Simulation summary

Within DFT (r2SCAN), the (110) facet of BaCaGa4O8 (barium calcium gallium oxide) (Imm2) (O-terminated, with GaO beneath, from the bulk band edges) is found to have a conduction band minimum below the vacuum level of 3.5 eV. Within hybrid DFT (HSE06), the (110) surface of RuSeS (P213) (ending in S over Ru2SeS, from the bulk band edges) is found to have a conduction band minimum below the vacuum level of 4.5 eV.